Computed values

1. gas-phase reaction Y(NEtMe)3 + NH3 → Y(NH2)(NEtMe)2 + HNEtMe: r²SCAN-D4//PBE0-D3(BJ) (remark: not checked against measurements) heat of reaction at 298 K (ΔH, negative if exothermic) 2.7 kJ mol⁻¹
2. adsorbed BCl3 on β-Si3N4(0001) with surface densities of 6.0 nm⁻² OH and 6.0 nm⁻² NH, coverage 0.67 per nm², intact: r²SCAN+rVV10 (remark: the surface is metastable, as it has a lower form; a bond of the surface opens) q_ads (Bader, net) 0.01 e, vacuum level shift ΔE_vac due to adsorption 0.67 eV
3. zinc-blende GaAs (F-43m), interstitial Fe, with the pure elements as reservoirs: r²SCAN with HSE06 band edges (remark: a lower state may be missing; not checked against measurements) midgap formation energy 2.40 eV, stable charge state q at midgap EF 1 e
4. isolated TiO2(112) slab of 6 cation layers cleaved from bulk anatase (I41/amd), with 1 × (3 O replaced by 2 N) on each face per 29 Å² cell: r²SCAN on r²SCAN+rVV10 geometries (remark: not checked against measurements) surface energy per unit area (mean of both faces, relative to the crystal and free NH3 and H2O at 0 K) 3.8 J/m^2, formation energy from the clean slab per 2 N substituted for 3 O (NH3 consumed, H2O released, negative if exothermic) 5.096 eV, vacuum-level difference ΔE_vac between the two sides (absolute value) 0.00 eV
5. bare W(110), bis(cyclopentadienyl)dimethylhafnium adsorbed on a full inhibitor layer of acetic acid (bound by AcOH → C2H3O2* + ½ H2; 7.4 per nm²), 1.48 nm² cell: rev-vdW-DF2//r²SCAN+rVV10 (remark: not checked against measurements) molecular ΔE_ads (negative for binding) -0.41 eV
6. hydroxylated monoclinic HfO2(-111) surface (2.3 terminal OH/nm², 2.3 bridging OH/nm²), surface O atom (bonded to 2 Hf, and to Hf of the adsorbate; 0.7 Å below the adsorbate-free surface's top heavy atom; one of 2 alike) beside the adsorbed product of the step O-H* + O-HfI3* → (O)2HfI2* + HI (earlier: HfI4 binds at O-H and loses I as HI), coverage 0.76 per nm²: r²SCAN on r²SCAN+rVV10 geometries (remark: the product may have lower forms) ground-state Bader charge of O -1.28 e, QTAIM charge of O in the presence of the core hole, including the hole's charge -0.78 e, spread of initial-state O 1s binding-energy shifts over like sites (maximum minus minimum) 0.29 eV
7. the gas-phase reaction MoOBr3 → MoBr3 + O: r²SCAN-D4//PBE0-D3(BJ) (remark: not checked against measurements) ΔH_rxn at 298 K 617.3 kJ mol⁻¹
8. SiH2F2* -> SiHF2* + H* on δ-Ni2Si(100) with Ni termination, in the b < a < c setting: harmonic transition-state theory on rev-vdW-DF2 (remark: this method missed its lab check on barriers; it probably has a faster way to split) log10(kf/s⁻¹) at 200 °C 12.1, log10(kf/s⁻¹) at 300 °C 12.3, log10(kf/s⁻¹) at 400 °C 12.4, log10 of the reverse reaction rate per site in s⁻¹ at unit coverages and 300 °C 12.2, reactive sticking coefficient at 300 °C (log10) 0.0